tetragonal ZrPt12In3 [#123], Al-for-In substitution (site 2 of 2), 1 in 6
functional: r2SCAN
DOS within ~0.4 eV of EF: 0.554 states/eV per atom

orthorhombic PdNiCuSn [#47], Ag-for-Pd substitution, 12.5% Ag
functional: HSE06
DOS within ~0.4 eV of EF: 0.317 states/eV per atom